DFT results

Within r²SCAN+U, NiPd2O5 in P-1 is found to have a formation energy of -0.7 eV per atom. Cu2GaGe in P-3m1, trigonal was studied in DFT (r2SCAN), where its formation energy equals 0.0 eV per atom. Ce2YH6 in I4/mmm, tetragonal was studied in DFT (r2SCAN), where its formation energy equals -0.7 eV per atom. Sn3Ge2 in C2 was studied in DFT (r2SCAN), where its formation energy equals 0.0 eV per atom.